Simulation summary

Within hybrid DFT (HSE06), Sc<sub>3</sub>PtRh<sub>2</sub>Ga<sub>3</sub> in P-62m is found to have a density of states within about 0.2 eV of the Fermi level of 0.517 states/eV per atom.
LiSe in P-1 was studied in WC, where its volume equals 20.8 Å³ per atom.
Within HISS, W<sub>3</sub>Si<sub>2</sub>Ge<sub>4</sub> in C2 is found to have a highest zone-centre vibration of the computed cell of 382.9 cm⁻¹ and an energy of mixing from WSi2 and WGe2 in the P6222 structure of 25.52 meV/atom.
Within SG4, Pd8Au2AlIn in P-1 is found to have a formation energy of -0.38 eV per atom.
Pb4SSeTe2 in R3m was studied in DFT-PBEsol (remark: without LO-TO splitting), where its highest zone-center phonon equals 188 cm⁻¹.
Nb<sub>6</sub>C<sub>2</sub>N in P312 was studied in DFT (r2SCAN), where its formation energy equals -0.77 eV per atom.
Al<sub>6</sub>PAs<sub>2</sub>Sb<sub>3</sub> in P3m1 (+0.75% (0001) biaxial strain) was studied in hybrid DFT (HSE06), where its calculated band gap equals 0.94 eV.
Within HSEsol, Mg<sub>3</sub>CdS<sub>4</sub> in Cmmm is found to have a calculated smallest direct gap of 2.589 eV.
Within DFT-PBEsol, Ca<sub>4</sub>Sn<sub>2</sub>Se<sub>5</sub>S in C2 (remark: doubtful) is found to have a mean electronic relative permittivity of 10.44 and a long-wavelength refractive index (mean over directions) of 3.231.
Within MN15-L, Ga<sub>4</sub>NPSbAs in I-4 is found to have a hole mass (harmonic mean over directions) of 0.330 m_e.
BaPdSnSi<sub>2</sub> in I4mm (+3% shear deformation between [001] and [110]) was studied in DFT-PBEsol (remark: without LO-TO splitting), where its highest zone-center phonon equals 280 cm⁻¹.
Within DFT-PBEsol, CeZrPd<sub>2</sub>Sb<sub>2</sub> in P-3m1 (remark: not the ground state) is found to have a density of states within about 0.2 eV of the Fermi level of 2.102 states/eV per atom, a spin polarisation near the Fermi level of 72.17 %, a shear modulus (Hill average) of 41.70 GPa, a Young's modulus (Hill average) of 110.0 GPa, an elastic constant C11 of 200.9 GPa and an elastic constant C12 of 84.67 GPa.
F in R-3m (at 1.5 GPa) was studied in HSE06+D3, where its calculated smallest direct gap equals 5.819 eV.
Within DFT (r2SCAN), Rb<sub>2</sub>Na<sub>4</sub>Ag<sub>2</sub>SO<sub>3</sub> in Pm (remark: doubtful: the cell and its end members may not have kept one structure) is found to have an energy of mixing from RbNa2AgO2 and RbNa2AgS2 in the Pnnm structure of 17.63 meV/atom.
CsLi2VO4 in I-42m was studied in BLYP, where its electron effective mass equals 2.97 electron masses.
Within DFT (LDA), ScAl<sub>3</sub>N<sub>4</sub> in Amm2 (P = 8 GPa) is found to have a calculated band gap of 2.75 eV.
GaAl2BP4 in R3m was studied in HSE12, where its calculated smallest direct gap equals 1.998 eV.
Within hybrid DFT (HSE06), Cs<sub>2</sub>HgClBr<sub>3</sub> in Immm (-1% (100) biaxial strain) is found to have a calculated smallest direct gap of 3.149 eV.
Within DFT (r2SCAN), ThSF<sub>2</sub> in Pmmn is found to have a lowest optical phonon at the zone centre (negative if imaginary) of 71.90 cm⁻¹.
Ra<sub>3</sub>Sr<sub>3</sub>S<sub>5</sub>O in Cm was studied in PET-MAD-S 1.6+D3(BJ) (machine-learned potential), where its bulk modulus equals 39 GPa.
Within SevenNet-l3i5 (machine-learned potential), CaCuSn in P4/nmm is found to have a lowest optical phonon at the zone centre (negative if imaginary) of 25.90 cm⁻¹.
Ni<sub>3</sub>Ag<sub>2</sub>Bi in P-6m2 was studied in DFT (r2SCAN), where its density of states within about 0.2 eV of the Fermi level equals 0.812 states/eV per atom.
RuMo<sub>2</sub>Al in Ama2 was studied in OFR2, where its density of states within about 0.2 eV of the Fermi level equals 0.740 states/eV per atom.
Within MS2, Ru5GeSi4 in P4/mmm (remark: doubtful: it includes the strain energy of another functional's geometry) is found to have a formation energy of -0.52 eV per atom.